compound; symmetry; theory; ε_1 at 633 nm; Im(ε) at 633 nm
Ir1 Nb1 Pt1 Ti1; Pmmm; r2SCAN; 5.3; 29
YScAl; P-62m; r2SCAN; -5.4; 15
Nb3Rh4In; Pmma; r2SCAN; -1.1; 28
Ag1 Ru3 Y4; P4/mmm; r2SCAN; -0.93; 12
In7 Ir2 Zr1; I4/mmm; r2SCAN; 1.2; 17
Nb4 Sb4 Ta1; I4/m; r2SCAN; 3.7; 20
BaPt6Sb4; I-42m; r2SCAN; 0.37; 18
Na1 Pd3 Sn2; P6mm; r2SCAN; -7.6; 14